breakdown of AlH(CH₃)₂ already adsorbed on Al/Ru-terminated RuAl(110) into AlH(CH₃)* and CH₃* was studied in harmonic transition-state theory on RPBE//rev-vdW-DF2 (remark: it probably has a faster way to split; the saddle is mainly another motion than the bond's breaking), where its decadic logarithm of the forward rate coefficient in s⁻¹ at 200 °C equals 12.0, its decadic logarithm of the forward rate coefficient in s⁻¹ at 300 °C equals 12.1, its decadic logarithm of the forward rate coefficient in s⁻¹ at 400 °C equals 12.2, its common logarithm of the rate constant of the back reaction in s⁻¹ per site, at 300 °C and unit coverages equals 9.3 and its log10 of the reactive sticking coefficient at 300 °C equals 0.0.
a freestanding Hf₀.₅Zr₀.₅O₂ membrane with (-111) faces and 6 cation layers, derived from the monoclinic P21/c polymorph (Hf and Zr in alternate planes, bare, doped with 2 Dy for Hf and 1 O vacancy per 44 Å² cell, dopants in the second cation layer) was studied in r2SCAN+rVV10 (remark: not checked against measurements; includes a move of the O vacancy to the surface), where its energy of solution per Dy ion, bixbyite Dy₂O₃ taken up, monoclinic HfO₂ given off equals 0.176 eV per Dy and its change in the vacuum level difference across the slab relative to the undoped slab (surface closer to the dopants minus surface farther away) equals -0.39 eV.
Within DFT-HSE06, a niobium-for-beryllium substitution in wurtzite beryllia is found to have a PL band width W(300 K) for electron capture by the +2 state of 0.85 eV.
Within HSE06-D3(BJ) on r2SCAN+rVV10 geometries, a SnSSe/PtSe₂ van der Waals bilayer in AbC BcA stacking, upper SnSSe layer with S facing PtSe₂, Se facing vacuum and Sn in between (sites lettered from the bottom, anions in capitals, strained to a common lattice) (remark: not checked against measurements; sensitive to the layer spacing, which this method didn't relax) is found to have a ΔE_stack vs. AbC AbC of 11.76 meV per unit cell.